DFT results

[Boltzmann equation in r2SCAN] monoclinic magnesium cobaltite [P2/m, monoclinic]: Wigner coherence term as a fraction of the total lattice thermal conductivity at room temperature (r2SCAN, Boltzmann transport) = 0.74 %, ratio of κL in the most conductive direction to that in the least conductive at room temperature (Boltzmann transport, r²SCAN) = 3.74, smallest eigenvalue of the κL tensor at room temperature (r2SCAN-BTE) = 12.53 W/(m·K), average phonon linewidth-to-frequency ratio at room temperature from the Boltzmann transport equation with r2SCAN = 0.77 %, direction-averaged lattice contribution to the thermal conductivity at room temperature from Boltzmann transport theory at the r2SCAN level = 31.34 W/(m·K)
[Boltzmann equation in r2SCAN] rhombohedral Sr3ScRhO6 [R-3c, rhombohedral]: Wigner coherence term as a fraction of the total lattice thermal conductivity at room temperature (r2SCAN, Boltzmann transport) = 7.33 %, ratio of κL in the most conductive direction to that in the least conductive at room temperature (Boltzmann transport, r²SCAN) = 1.88, smallest eigenvalue of the κL tensor at room temperature (r2SCAN-BTE) = 5.32 W/(m·K), average phonon linewidth-to-frequency ratio at room temperature from the Boltzmann transport equation with r2SCAN = 1.43 %, direction-averaged lattice contribution to the thermal conductivity at room temperature from Boltzmann transport theory at the r2SCAN level = 6.88 W/(m·K), direction-averaged κL (r2SCAN, 300 K, 20 nm grains) = 3.5 W/(m·K)
[Boltzmann equation in r2SCAN] tetragonal TlAuGeTe3 [I422, tetragonal]: Wigner coherence term as a fraction of the total lattice thermal conductivity at room temperature (r2SCAN, Boltzmann transport) = 37.00 %, ratio of κL in the most conductive direction to that in the least conductive at room temperature (Boltzmann transport, r²SCAN) = 1.10, average phonon linewidth-to-frequency ratio at room temperature from the Boltzmann transport equation with r2SCAN = 4.90 %, orientationally averaged κ_lat at room temperature from r2SCAN = 0.28 W/(m·K)
[Boltzmann equation in r2SCAN] tetragonal CuZn2GaS4 [I-42m, tetragonal]: Wigner coherence term as a fraction of the total lattice thermal conductivity at room temperature (r2SCAN, Boltzmann transport) = 1.43 %, ratio of κL in the most conductive direction to that in the least conductive at room temperature (Boltzmann transport, r²SCAN) = 1.05, smallest eigenvalue of the κL tensor at room temperature (r2SCAN-BTE) = 15.76 W/(m·K), average phonon linewidth-to-frequency ratio at room temperature from the Boltzmann transport equation with r2SCAN = 2.29 %, orientationally averaged κ_lat at room temperature from r2SCAN = 16.0 W/(m·K)
[Boltzmann equation in r2SCAN] orthorhombic Ti3Sn7O20 [Cmmm, orthorhombic]: Wigner coherence term as a fraction of the total lattice thermal conductivity at room temperature (r2SCAN, Boltzmann transport) = 5.15 %, κL,max/κL,min (r2SCAN, 300 K) = 1.3, κ_lat along the lowest-conductivity axis (T = 300 K, r²SCAN) = 14.57 W/(m·K), mode-averaged phonon linewidth normalized by frequency at room temperature with the r2SCAN meta-GGA = 1.5 %, direction-averaged lattice contribution to the thermal conductivity at room temperature from Boltzmann transport theory at the r2SCAN level = 16.18 W/(m·K)
[Boltzmann equation in r2SCAN] trigonal ordered Hg0.5Cd0.5Te [P3m1, trigonal]: Wigner coherence term as a fraction of the total lattice thermal conductivity at room temperature (r2SCAN, Boltzmann transport) = 5.95 %, ratio of κL in the most conductive direction to that in the least conductive at room temperature (Boltzmann transport, r²SCAN) = 1.10, smallest eigenvalue of the κL tensor at room temperature (r2SCAN-BTE) = 1.04 W/(m·K), average phonon linewidth-to-frequency ratio at room temperature from the Boltzmann transport equation with r2SCAN = 5.93 %, orientationally averaged κ_lat at room temperature from r2SCAN = 1.11 W/(m·K)
[Boltzmann equation in r2SCAN] tetragonal Be2SnSiP4 [I-4, tetragonal]: Wigner coherence term as a fraction of the total lattice thermal conductivity at room temperature (r2SCAN, Boltzmann transport) = 0.19 %, ratio of κL in the most conductive direction to that in the least conductive at room temperature (Boltzmann transport, r²SCAN) = 1.25, smallest eigenvalue of the κL tensor at room temperature (r2SCAN-BTE) = 36.88 W/(m·K), average phonon linewidth-to-frequency ratio at room temperature from the Boltzmann transport equation with r2SCAN = 0.32 %, orientationally averaged κ_lat at room temperature from r2SCAN = 43.1 W/(m·K)
[Boltzmann equation in r2SCAN] tetragonal Zr4O5N2 [I4cm, tetragonal]: Wigner coherence term as a fraction of the total lattice thermal conductivity at room temperature (r2SCAN, Boltzmann transport) = 16.40 %, ratio of κL in the most conductive direction to that in the least conductive at room temperature (Boltzmann transport, r²SCAN) = 1.08, κ_lat along the lowest-conductivity axis (T = 300 K, r²SCAN) = 6.60 W/(m·K), average phonon linewidth-to-frequency ratio at room temperature from the Boltzmann transport equation with r2SCAN = 2.70 %, direction-averaged lattice contribution to the thermal conductivity at room temperature from Boltzmann transport theory at the r2SCAN level = 6.75 W/(m·K)
[Boltzmann equation in r2SCAN] monoclinic aluminum antimonate [P2/c, monoclinic]: Wigner coherence term as a fraction of the total lattice thermal conductivity at room temperature (r2SCAN, Boltzmann transport) = 1.17 %, ratio of κL in the most conductive direction to that in the least conductive at room temperature (Boltzmann transport, r²SCAN) = 1.36, smallest eigenvalue of the κL tensor at room temperature (r2SCAN-BTE) = 20.77 W/(m·K), average phonon linewidth-to-frequency ratio at room temperature from the Boltzmann transport equation with r2SCAN = 0.67 %, direction-averaged lattice contribution to the thermal conductivity at room temperature from Boltzmann transport theory at the r2SCAN level = 24.40 W/(m·K)
[Boltzmann equation in r2SCAN] monoclinic YTa3N6 [P21/m, monoclinic]: Wigner coherence term as a fraction of the total lattice thermal conductivity at room temperature (r2SCAN, Boltzmann transport) = 27.86 %, ratio of κL in the most conductive direction to that in the least conductive at room temperature (Boltzmann transport, r²SCAN) = 3.16, smallest eigenvalue of the κL tensor at room temperature (r2SCAN-BTE) = 1.54 W/(m·K), average phonon linewidth-to-frequency ratio at room temperature from the Boltzmann transport equation with r2SCAN = 5.22 %, direction-averaged lattice contribution to the thermal conductivity at room temperature from Boltzmann transport theory at the r2SCAN level = 2.73 W/(m·K)
[Boltzmann equation in r2SCAN] hexagonal MgNi3O7 [P63, hexagonal]: Wigner coherence term as a fraction of the total lattice thermal conductivity at room temperature (r2SCAN, Boltzmann transport) = 3.13 %, κL,max/κL,min (r2SCAN, 300 K) = 5.5, κ_lat along the lowest-conductivity axis (T = 300 K, r²SCAN) = 4.54 W/(m·K), mode-averaged phonon linewidth normalized by frequency at room temperature with the r2SCAN meta-GGA = 0.7 %, direction-averaged lattice contribution to the thermal conductivity at room temperature from Boltzmann transport theory at the r2SCAN level = 18.09 W/(m·K)
[Boltzmann equation in r2SCAN+rVV10] Mg3CdSe4 [P-43m]: Wigner coherence term as a fraction of the total lattice thermal conductivity at room temperature (r2SCAN, Boltzmann transport) = 1.50 %, ratio of κL in the most conductive direction to that in the least conductive at room temperature (Boltzmann transport, r²SCAN) = 1.00, smallest eigenvalue of the κL tensor at room temperature (r2SCAN-BTE) = 8.50 W/(m·K), mean fractional phonon linewidth ⟨Γ/ω⟩ at room temperature from vdW-corrected r²SCAN = 0.8 %, direction-averaged lattice contribution to the thermal conductivity at room temperature from Boltzmann transport theory at the r2SCAN level = 8.50 W/(m·K)